First-principles data

According to DFT (r2SCAN), YO in R-3m has a volume of 18.1 Å³/atom.
At the DFT (r2SCAN) level, CoGe3 in Cmce shows a volume of 15.5 Å³/atom.
According to DFT-PBEsol, TaMo2C3 in P6_3/mmc has a volume of 10.4 Å³/atom.
According to DFT (r2SCAN), Fe3Co4Zn in R-3m has a volume of 11.3 Å³/atom.
According to r²SCAN+rVV10, Nd3Cu3Sb4 in R-3m has a volume of 24.4 Å³/atom.
At the DFT (r2SCAN) level, WReBe3Si in P6_3mc shows a volume of 10.6 Å³/atom.
According to DFT (r2SCAN), Zr9SnTe17 in P3m1 has a volume of 31.6 Å³/atom.
According to hybrid DFT (HSE06), LiCu2TaO4 in C2/c has a volume of 11.9 Å³/atom.